{"formula": "bare TiN(100) surface", "case": "N atom (in C4H12NSi; bonded to 2 C and Si, and to Ti of the surface) of the adsorbed product of the step SiH2(NEt2)2 → SiH2(NEt2)* + NEt2*, θ = 0.86 nm⁻²", "xc": "PBEsol ΔSCF on r²SCAN+rVV10 geometries", "remark": "not checked against measurements; the program warned about the relaxation's electronic state; the product may have lower forms; the hole is probably overscreened in this small cell", "core-level N 1s binding-energy shift (relative to N bonded to 2 C and Si in gaseous SiH2(NEt2)2, after adding the adsorbate-free surface's work function) [eV]": -0.80}
{"formula": "macedonite (lead titanate)", "case": "molybdenum interstitial (Mo_i), Δμ_i = 0 for all elements, relative to the elemental phases", "xc": "hybrid DFT (HSE06)", "remark": "a lower state may be missing; an unsure finite-size correction; a hybrid suits this metal reservoir poorly; not checked against measurements", "formation energy E_f of the defect with charge +6 for a Fermi level at the top of the valence band [eV]": -5.74}
{"formula": "silyl-transfer reaction InCl3 + Si2Cl6 → In(SiCl3)Cl2 + SiCl4 in the gas phase", "xc": "transition-state theory with Eckart tunneling on PW6B95-D3(BJ)//ωB97X-D3(BJ)", "remark": "not checked against measurements", "decadic logarithm of the reaction rate constant in cm³ per molecule per second at 100 °C in the high-pressure limit": -33.2, "decadic logarithm of the reaction rate constant in cm³ per molecule per second at 200 °C in the high-pressure limit": -29.5, "decadic logarithm of the reaction rate constant in cm³ per molecule per second at 300 °C in the high-pressure limit": -27.0, "decadic logarithm of the reaction rate constant in cm³ per molecule per second at 400 °C in the high-pressure limit": -25.3}
{"formula": "tetragonal SrTiO3", "sg": "I4/mcm", "case": "vacancy of Ti next to interstitial H, charge -3, C1 but nearly Cs symmetry", "xc": "DFT (r2SCAN)", "remark": "the perfect host has unstable modes in r2SCAN", "H-O bond distance at the defect site [Å]": 0.972, "H···O distance from the defect H atom to the nearest acceptor it points toward [Å]": 2.171, "net integrated spin magnetization [Bohr magnetons]": 0}
{"formula": "hydroxylated α-Al2O3(0001) surface with 15.3 bridging OH groups per nm²", "case": "band of the bend of CH bonded to two C (the 9th highest in wavenumber of 9 such; one mode per cell) at the reacting site after the step O-H* + SiPh(OMe)3 → O-SiPh(OMe)2* + MeOH, 1.4 nm² surface cell", "xc": "DFT (PBEsol)", "remark": "not checked against measurements; the product may have lower forms", "infrared intensity I_⊥ (per cell, field perpendicular to the surface plane) [km/mol]": 32}
{"formula": "w-aluminum nitride", "case": "defect pair of oxygen substituting for nitrogen and sulfur substituting for nitrogen (O_N–S_N), charge +1, spin 1/2, about C1 symmetry, nucleus: Al with 4 N at 1.88 to 1.91 Å, 3.25 Å from the atom with the most spin", "xc": "PBEsol on HSE06 geometries", "remark": "this charge is never the stable one; the isotropic part lacks core polarization", "²⁷Al isotropic hyperfine coupling constant [MHz]": 34.4, "²⁷Al dipolar hyperfine coupling b (A_∥ = a_iso + 2b) [MHz]": 1.37}
{"formula": "amorphous HfO2 with 6.7 F atoms/nm²", "case": "intact adsorbed TiCl4, θ = 0.84 nm⁻²", "xc": "r²SCAN on r²SCAN+rVV10 geometries", "remark": "one small patch, and a learned potential made the glass; the surface is metastable, as it has a lower form; a bond of the surface opens", "ΔE_vac relative to the adsorbate-free surface [eV]": 0.86}
{"formula": "tetragonal KNbO3(001) thin film (space group P4mm) with vanadium (001) top and bottom electrodes shorted together", "case": "16 cation planes thick, ending in NbO2 below and KO above, bcc V strained to fit the film, abrupt single-domain model, polarized away from the top interface", "xc": "r²SCAN+rVV10", "remark": "not checked against measurements; the electrode is strained by up to 5.8%; sensitive to the k-mesh; carriers spilled into the film in r2SCAN+rVV10, so barriers and fields reflect a pinned band edge, not the interface", "electric displacement field at the center of the film [μC/cm²]": 38.8}
{"formula": "amorphous phase of MgSiO3", "case": "reaction Mg-O + H2 → Mg-H + H-O of one molecule with one Mg-O bond, one typical site with d(Mg–O) = 2.03 Å, CN(attacked Mg) = 5 O, CN(leaving O) = 1 Si + 2 Mg, angles at O = 121° and 124° to this bond", "xc": "r²SCAN+rVV10", "remark": "a learned potential made the glass", "ZPE correction to the energy of the reactant complex (relative to the isolated molecule and pristine glass) [eV]": 0.18}
{"formula": "hydroxylated α-cristobalite SiO2(101) (single silanols, 4.9 OH/nm²)", "case": "band of the skeletal bend at CH bonded to two C and Hf (the 2nd highest in wavenumber of 3 such; 2 modes per cell) at the reacting site after the step O-H* + Hf(MeCp)2Me(OMe) → O-Hf(MeCp)2Me* + MeOH, 1.6 nm² surface cell", "xc": "rev-vdW-DF2", "remark": "such values missed their lab check in r2SCAN+rVV10; the product may have lower forms", "intensity-weighted mean harmonic frequency [cm⁻¹]": 602}
{"formula": "single Cr adatom on monolayer WSe2", "xc": "transition-state theory on rev-vdW-DF2 with r²SCAN+rVV10's prefactor", "remark": "the same calculation in r2SCAN+rVV10 missed its lab check on barriers; a closer site of lower spin may have been missed; only a scale, as the barrier is under 3 kT", "surface-diffusion hop rate per path, lowest-barrier direction, 400 °C [s⁻¹]": 2.9e+11}
{"formula": "the reaction ZnCl2* → ZnCl* + Cl* on W(110)", "xc": "optB88-vdW//rev-vdW-DF2", "remark": "this method puts whole depositions too far uphill", "surface reaction energy ΔE, each adsorbate in its own cell [eV]": -0.80}
{"formula": "added Co atom in a-Na2Si2O5", "case": "charge state +2, averaged over cells", "xc": "r²SCAN+rVV10 on r²SCAN geometries", "remark": "not checked against measurements; a learned potential made the glass; a lower path may be missing", "E_m for migration 10 Å away from the lowest-energy site [eV]": 2.05}
{"formula": "O-deficient site (V_O) with added H close to the a-HfO2/a-InGaZnO4 interface", "case": "6.3 Å from interface 1 on the amorphous InGaZnO4 side", "xc": "DFT (r2SCAN)", "remark": "one site in one model; the passivant doesn't stay bonded at the defect; its depth differs with its charge; not checked against measurements", "binding energy with respect to atomic H (positive = exothermic binding), q = +1 → +1 [eV]": 3.70}
{"formula": "diamond (carbon)", "case": "substitutional gold (Au_C), charge 0, spin 3/2, about Td symmetry, nucleus: C with 4 C at 1.52 to 1.54 Å, 5.07 Å from the atom with the most spin, mean of 12 alike", "xc": "DD-PBE0 on HSE06 geometries", "¹³C Fermi contact term a [MHz]": 2.01, "dipolar part of the ¹³C hyperfine interaction, (A∥ − A_iso)/2 [MHz]": 0.44, "spin density integrated over the atom's Voronoi cell [electrons]": 0.008}
{"formula": "[Hf(C6H8N3O2)(OH)3(H2O)](aq)", "case": "capped octahedral, singlet, ligand bound by 1 amine N, 1 carboxyl O and 1 ring N, protonated at ring N; ligand, in any protonation state: L-histidinate", "xc": "ωB97M-V/SMD//B3LYP-D4 with 12 explicit outer waters", "intrinsic atomic orbital charge summed over the explicit outer waters [e]": -0.24}